When ordered Na₀.₇₅Li₁.₂₅S in #6 is calculated with r2SCAN+D3(BJ)-ATM (remark: doubtful: the cell and its end members may not have kept one structure), the E_mix (ref. Li₂S and Na₂S, both Pnma) is 34.44 meV atom⁻¹.